Calculated properties

According to transition-state theory on r2SCAN+rVV10, one N2 molecule in amorphous phase of MgAl2O4 (at one cell's bottleneck, in a ring of 4 Al, 1 Mg and 5 O atoms, centred 1.09 Å from the nearest atom of the undisturbed glass, closest contact N to Mg 2.26 Å) (remark: not checked against measurements; a learned potential made the glass; bonds of the glass change; a lower path may be missing; uncertain by an order of magnitude or more; a real film may be far more permeable) has a log10 of that cell's dilute-gas permeability in mol/(m s Pa) at 25 °C of -91.5, a log10 of that cell's dilute-gas permeability in mol/(m s Pa) at 200 °C of -63.5 and a log10 of that cell's dilute-gas permeability in mol/(m s Pa) at 400 °C of -49.3.